Computed values

monoclinic K2SnSe2 [P2_1/c] by r²SCAN+rVV10 => magnetic moment 0.00 Bohr magnetons per atom
tetragonal AgAl3As2Se2 [P-4m2] by r²SCAN+rVV10 => magnetic moment 0.00 Bohr magnetons per atom
monoclinic ScVO4 [P2/c] by r2SCAN => magnetic moment 0.00 Bohr magnetons per atom
monoclinic GeSiSe3 [C2/m] by HSE06 => magnetic moment 0.00 Bohr magnetons per atom